Calculated properties

Crystal, Symmetry, Case, Functional, Remark, Result
the reaction Si2H6* → SiH3SiH2* + H* on Mo(110) precovered with 10.7 F per nm², -, 1.12 nm² cell, harmonic transition-state theory on RPBE//rev-vdW-DF2, "the layer rearranges into a higher form than its reference, and a lower one may exist; the layer has a lower arrangement that the search missed", "log10 of the backward rate constant in s⁻¹ (300 °C, per site at unit coverages) -8.3"
W substituted at the Ti position in non-crystalline Ti38B25N37, -, "mean across local environments, one per site", PBEsol on r2SCAN geometries, not checked against measurements; a learned potential made the glass; sites were chosen for an easy hop of the host's atom, binding energy to a neighbouring Ti vacancy (positive if they attract) -0.10 eV
one Cu atom on free-standing monolayer h-BN with a four-atom hole (one N and its three neighbours) whose 6 rim atoms are replaced by O, -, -, r2SCAN+rVV10, this method missed its lab check, "binding energy (at its deepest site, against the free atom, positive if bound) 0.52 eV; energy relative to the free atom (at the transition state for passing through) 0.03 eV; energy relative to bulk Cu (at its deepest site) 3.62 eV; energy relative to bulk Cu (at the transition state for passing through) 4.17 eV; energy relative to an adatom on the pristine sheet (at its deepest site) 0.06 eV; energy relative to an adatom on the pristine sheet (at the transition state for passing through) 0.61 eV"
hafnium zirconium oxide (HfZrO4), #7, "Ga_Hf–H_i pair, polar orthorhombic phase, Hf and Zr in alternate (001) planes, charge 0, C1 symmetry, local vibrational mode: the highest of 2, mainly a stretch of O-H", r2SCAN meta-GGA, -, harmonic wavenumber 3462 cm-1; harmonic wavenumber (D in place of the defect's H) 2518 cm-1; harmonic wavenumber (¹⁸O in place of ¹⁶O at an O 0.98 Å from the defect's H) 3452 cm-1